crystal; symmetry; theory; hole effective mass (harmonic mean over directions) [m0]
Ca2SnTiO6; P4/mmm; vdW-DF-cx; 1.196